rigid-ion Morse (force field) gives LiFeO2 (No. 186) (+1.5% biaxial strain in the (0001) plane, other dimensions held) (remark: not the ground state) an E(ε) − E(0) of 5.552 meV atom⁻¹ and a direction-averaged in-plane stress σ_ip (positive for tension) of 6.661 GPa.
PBE+U gives EuHfCu7 (C2/m) an E_form of -0.05 eV/atom.
DFT-LDA gives cinnabar-type HgTe (-0.5% biaxial strain in the (0001) plane) (remark: doubtful: it relaxed to a cell whose proportions differ from the given one's by over 8%) an E(ε) − E(0) of 0.304 meV atom⁻¹ and a direction-averaged in-plane stress σ_ip (positive for tension) of -0.382 GPa.
GGA-PBEsol predicts that Ga7P3Sb4 (No. 160) has a volume of 24.8 Å³/atom.